First-principles data

Calculations on ordered Ga0.5In0.5As0.75Sb0.25 (P3m1) with PET-OMat-S (machine-learned potential) (remark: without LO-TO splitting) yield a highest zone-center phonon of 234 cm-1. With rev-vdW-DF2, we obtain for LaZnGe (P63/mmc) (remark: without LO-TO splitting) a highest zone-center phonon of 232 cm-1. Calculations on TaRhCu4 (F-43m) with optB88-vdW (remark: without LO-TO splitting) yield a highest zone-center phonon of 402 cm-1. With GFN1-xTB (tight binding), we obtain for CdPb4Te5 (I4/mmm) (remark: without LO-TO splitting) a highest zone-center phonon of 152 cm-1. Calculations on HfV2N (P4/nmm) with PET-OMat-S (machine-learned potential) (remark: without LO-TO splitting) yield a highest zone-center phonon of 510 cm-1. Calculations on BaPbAsCl (Pmm2) with rVV10 (remark: without LO-TO splitting) yield a highest zone-center phonon of 156 cm-1. With MACE-MPA-0 (machine-learned potential), we obtain for Cu4PdSn (C2) (remark: without LO-TO splitting) a highest zone-center phonon of 217 cm-1. With DFT (r2SCAN), we obtain for MnCo2Ni9 (P4/mmm) (remark: without LO-TO splitting) a highest zone-center phonon of 301 cm-1. With HSEsol, we obtain for Rb2SeI6 (Fm-3m) (remark: without LO-TO splitting) a highest zone-center phonon of 191 cm-1. Calculations on HfPdNiAl (F-43m) with HISS (remark: without LO-TO splitting) yield a highest zone-center phonon of 259 cm-1. With PET-OMat-S (machine-learned potential), we obtain for Ti3CrTe6 (R-3) (remark: without LO-TO splitting) a highest zone-center phonon of 259 cm-1. Calculations on InSbS4 (P-1) with SevenNet-l3i5 (machine-learned potential) (remark: without LO-TO splitting) yield a highest zone-center phonon of 503 cm-1. Calculations on ScPd5As (P4/mmm) with DFT-PBEsol (remark: without LO-TO splitting) yield a highest zone-center phonon of 250 cm-1. Calculations on H4MnNBr3 (P63) with PET-OMat-S (machine-learned potential) (remark: not the ground state; without LO-TO splitting) yield a highest zone-center phonon of 3329 cm-1. With SOGGA, we obtain for NaBrF2 (R-3m) (remark: without LO-TO splitting) a highest zone-center phonon of 470 cm-1. With PET-OMat-S (machine-learned potential), we obtain for ordered SnS0.4Se0.4Te0.2 (C2/m) (remark: without LO-TO splitting) a highest zone-center phonon of 160 cm-1. Calculations on Ca2NiI (P21/m) with PET-OMat-S (machine-learned potential) (remark: without LO-TO splitting) yield a highest zone-center phonon of 200 cm-1. Calculations on CaF2-type NiSi2 (under biaxial strain of +1.5% in the (001) plane) with DFT-PBEsol (remark: without LO-TO splitting) yield a highest zone-center phonon of 352 cm-1. With PET-MAD-S 1.6 (machine-learned potential), we obtain for Sr5PbS6 (P-31m) (remark: without LO-TO splitting) a highest zone-center phonon of 257 cm-1. Calculations on NiAs-type TiTe (P63/mmc) with DFT (LDA) (remark: without LO-TO splitting) yield a highest zone-center phonon of 256 cm-1. Calculations on Al3S4 (C2/m) with PET-OMat-S (machine-learned potential) (remark: without LO-TO splitting) yield a highest zone-center phonon of 421 cm-1. With PET-OMat-S (machine-learned potential), we obtain for Nb4Ru2Mo3 (P-3m1) (remark: without LO-TO splitting) a highest zone-center phonon of 226 cm-1. Calculations on Pb4SnS3Se2 (I4/mmm) with MACE-MPA-0 (machine-learned potential) (remark: without LO-TO splitting) yield a highest zone-center phonon of 245 cm-1. Calculations on TiBiO3 (R-3c) with MACE-MPA-0 (machine-learned potential) (remark: without LO-TO splitting) yield a highest zone-center phonon of 522 cm-1. With DFT-PBEsol, we obtain for ordered Mg0.4Cd0.2Zn0.4O (I-4m2) (remark: without LO-TO splitting) a highest zone-center phonon of 611 cm-1. Calculations on anti-CdCl2-type Cs2O (+3% biaxial strain parallel to (0001), zero out-of-plane strain) with DFT-PBEsol (remark: without LO-TO splitting) yield a highest zone-center phonon of 267 cm-1. Calculations on ordered Mg0.75Hg0.25Se (Pmm2) with SevenNet-l3i5 (machine-learned potential) (remark: without LO-TO splitting) yield a highest zone-center phonon of 289 cm-1. With DFT-PBEsol, we obtain for Rb2CaMgBi2 (P-4m2) (remark: without LO-TO splitting) a highest zone-center phonon of 205 cm-1. With HSE06+D3(BJ), we obtain for C14H8S6 (P21/c) (under 3 GPa) (remark: doubtful: the cell isn't fully relaxed; without LO-TO splitting) a highest zone-center phonon of 3330 cm-1. With DFT-PBEsol, we obtain for HgZn2Te3 (Imm2) (remark: without LO-TO splitting) a highest zone-center phonon of 184 cm-1. With MACE-MPA-0 (machine-learned potential), we obtain for MgIr2Se6 (Cmmm) (remark: without LO-TO splitting) a highest zone-center phonon of 296 cm-1. Calculations on Cd4MnSe4Te (I-4) with DFT-PBEsol (remark: without LO-TO splitting) yield a highest zone-center phonon of 216 cm-1.